MVS run on Zr₆GaP₂ (P-62m, no. 189), (0001) biaxial strain, ε = +3% finished: density of states within about 0.2 eV of the Fermi energy = 0.297 states/eV per atom
PBEsol run on NbMoPt₆ (P4/mmm, no. 123), (001) biaxial strain, ε = -1.5% finished: density of states within about 0.2 eV of the Fermi energy = 0.999 states/eV per atom, degree of spin polarisation around E_F = 34.57 %, maximum atom-resolved spin moment = 1.387 μ_B, strain energy E_s = 8.210 meV atom⁻¹, average of the two in-plane principal stresses (tension taken as positive) = -5.631 GPa
vdW-DF-cx run on CrCoF₆ (R-3, no. 148) finished: density of states within about 0.2 eV of the Fermi energy = 0.759 states/eV per atom, degree of spin polarisation around E_F = -100 %, maximum atom-resolved spin moment = 2.880 μ_B
PBEsol run on Nb₂Pt₃ (P3m1, no. 156), under an applied pressure of 12 GPa finished: density of states within about 0.2 eV of the Fermi energy = 0.831 states/eV per atom
LDA+U run on SmNiSi (I4₁md, no. 109) finished: density of states within about 0.2 eV of the Fermi energy = 1.214 states/eV per atom, degree of spin polarisation around E_F = 47.52 %, maximum atom-resolved spin moment = 5.121 μ_B
r2SCAN run on AgZrPd2 (P63/mmc) finished: density of states within about 0.2 eV of the Fermi energy = 0.467 states/eV per atom, G_H = 34.90 GPa, Hill-averaged Young's modulus = 97.09 GPa, elastic stiffness c11 = 206.8 GPa, elastic stiffness c12 = 133.2 GPa, elastic stiffness c13 = 109.2 GPa
optB86b-vdW run on Nb₅WCo₄ (P4/mmm, no. 123), +1.5% axial strain in the [001] direction finished: density of states within about 0.2 eV of the Fermi energy = 1.194 states/eV per atom
r2SCAN run on CoIn (C2/m, no. 12) finished: density of states within about 0.2 eV of the Fermi energy = 0.486 states/eV per atom, degree of spin polarisation around E_F = -26.95 %, maximum atom-resolved spin moment = 1.782 μ_B
r2SCAN run on SrAuZnAs₂ (I-4m2, no. 119) finished: density of states within about 0.2 eV of the Fermi energy = 0.338 states/eV per atom
r2SCAN run on Ni₂AuTe₆ (P-31m, no. 162) finished: density of states within about 0.2 eV of the Fermi energy = 0.522 states/eV per atom
r²SCAN+D3(BJ) run on niobium(IV) fluoride (I4/mmm, no. 139), (001) biaxial strain, ε = +2% (remark: doubtful: the average over energy may be far from the value at the Fermi level itself, and can even change the other way) finished: density of states within about 0.2 eV of the Fermi energy = 0.357 states/eV per atom
r²SCAN+D3(BJ) run on HfZrI4Cl2 (C2), -1% biaxial strain in the (001) plane (remark: doubtful) finished: density of states within about 0.2 eV of the Fermi energy = 0.325 states/eV per atom
PBEsol run on Co2PtCu4 (Imm2) finished: density of states within about 0.2 eV of the Fermi energy = 0.905 states/eV per atom, degree of spin polarisation around E_F = -60.22 %, maximum atom-resolved spin moment = 1.655 μ_B
rev-vdW-DF2 run on CaScSb₂ (I4/mmm, no. 139), (001) biaxial strain, ε = +2.4% finished: density of states within about 0.2 eV of the Fermi energy = 0.721 states/eV per atom
vdW-DF run on MoTiCSi (R3m, no. 160), under an applied pressure of 3 GPa finished: density of states within about 0.2 eV of the Fermi energy = 0.781 states/eV per atom, Fermi velocity averaged over the Fermi surface = 3.357 10⁵ m/s
GAM run on Ti₂AlSi₂ (Immm, no. 71) finished: density of states within about 0.2 eV of the Fermi energy = 0.472 states/eV per atom
rSCAN run on YScAu₂Si₂ (P3m1, no. 156), under an applied pressure of 12 GPa finished: density of states within about 0.2 eV of the Fermi energy = 0.338 states/eV per atom
GAM run on MnPdNi (C2/m, no. 12) finished: density of states within about 0.2 eV of the Fermi energy = 0.626 states/eV per atom, degree of spin polarisation around E_F = -53.30 %, maximum atom-resolved spin moment = 3.918 μ_B
PBEsol+SOC run on WMn2In (P4/mmm) finished: density of states within about 0.2 eV of the Fermi energy = 0.922 states/eV per atom, maximum atom-resolved spin moment = 0.488 μ_B, largest magnitude of the atomic orbital moment μ_L = 0.022 μ_B
HSE06 run on L12 PtCu₃, -1.5% axial strain in the [110] direction finished: density of states within about 0.2 eV of the Fermi energy = 0.252 states/eV per atom, strain energy E_s = 1.637 meV atom⁻¹, uniaxial stress (+ tensile, − compressive) = -2.603 GPa
PBEsol run on MnIr₃Al₂ (P-3m1, no. 164) finished: density of states within about 0.2 eV of the Fermi energy = 0.362 states/eV per atom, degree of spin polarisation around E_F = 86.66 %, G_H = 120.7 GPa, Hill-averaged Young's modulus = 312.0 GPa, elastic stiffness c11 = 432.8 GPa, elastic stiffness c12 = 176.6 GPa
PBEsol run on V₄IrNi₃ (R-3m, no. 166), under an applied pressure of 4.5 GPa finished: density of states within about 0.2 eV of the Fermi energy = 1.173 states/eV per atom, degree of spin polarisation around E_F = -16.52 %, maximum atom-resolved spin moment = 0.393 μ_B
LDA run on HfMnAuRh (F-43m, no. 216), constrained to the HfMnIrRh lattice finished: density of states within about 0.2 eV of the Fermi energy = 0.778 states/eV per atom, Fermi velocity averaged over the Fermi surface = 4.914 10⁵ m/s, degree of spin polarisation around E_F = -22.77 %, maximum atom-resolved spin moment = 3.602 μ_B
PBEsol run on Os₄Al (I4/m, no. 87) (remark: doubtful) finished: density of states within about 0.2 eV of the Fermi energy = 0.921 states/eV per atom
PBEsol run on Zr2CoGe2 (C2/m), at 10 GPa finished: density of states within about 0.2 eV of the Fermi energy = 0.563 states/eV per atom
r2SCAN run on TaIrCo4 (F-43m), +1.5% biaxial strain in the (001) plane, other dimensions held finished: density of states within about 0.2 eV of the Fermi energy = 0.871 states/eV per atom, degree of spin polarisation around E_F = -59.75 %, maximum atom-resolved spin moment = 1.967 μ_B
PBEsol run on CoSn (Pm-3m, no. 221) finished: density of states within about 0.2 eV of the Fermi energy = 1.000 states/eV per atom, Fermi velocity averaged over the Fermi surface = 2.379 10⁵ m/s, degree of spin polarisation around E_F = -62.20 %, G_H = 17.17 GPa, Hill-averaged Young's modulus = 49.43 GPa, elastic stiffness c11 = 150.1 GPa
r2SCAN run on CrCu₂ZnN (P4/mmm, no. 123) finished: density of states within about 0.2 eV of the Fermi energy = 0.345 states/eV per atom, degree of spin polarisation around E_F = 8.18 %, maximum atom-resolved spin moment = 2.725 μ_B
LDA run on Mg₆MnAs₂ (P-62m, no. 189) finished: density of states within about 0.2 eV of the Fermi energy = 0.659 states/eV per atom, degree of spin polarisation around E_F = -48.20 %, maximum atom-resolved spin moment = 3.238 μ_B
MS-B86bl run on MoSi2-type Cr₂Al finished: density of states within about 0.2 eV of the Fermi energy = 0.763 states/eV per atom, Fermi velocity averaged over the Fermi surface = 3.088 10⁵ m/s
PBEsol run on Zr6CuSn (Pm-3), +2% uniaxial strain along [111], other dimensions held finished: density of states within about 0.2 eV of the Fermi energy = 0.711 states/eV per atom, strain energy E_s = 3.605 meV atom⁻¹, uniaxial stress (+ tensile, − compressive) = 3.260 GPa
r2SCAN run on Ti5Cu3Ru2 (P3m1), on the lattice of Ti5Cu3Al2 finished: density of states within about 0.2 eV of the Fermi energy = 1.013 states/eV per atom